Calculated properties

Calculations on the initial uptake of HfI4 after the inhibitor butanethiol (100 Pa; a layer with a one-molecule gap in each cell wherever it stays) on bare Cu(111) versus amorphous HfO2 with 6.7 OH per nm² (precursor at 10 Pa) with transition-state theory on rev-vdW-DF2//r2SCAN+rVV10 (no better than guessing on published processes) (remark: this method missed its lab check on sticking probabilities; first steps on ideal surfaces, not a film's selectivity; one patch of a glass that a learned potential made; the limits are for a further step that takes 1 s or no time; this approach missed its lab check on selectivity; uptake on Cu(111) is rough; uptake on HfO2 is rough) yield a lower bound on log10 of the ratio of uptake rates, Cu(111) to HfO2, at 150 °C of -19.5, a lower bound on log10 of the ratio of uptake rates, Cu(111) to HfO2, at 250 °C of -19.0, an orders of magnitude by which uptake on Cu(111) is faster than on HfO2 at 150 °C, upper limit of -16.0 and an orders of magnitude by which uptake on Cu(111) is faster than on HfO2 at 250 °C, upper limit of -14.0.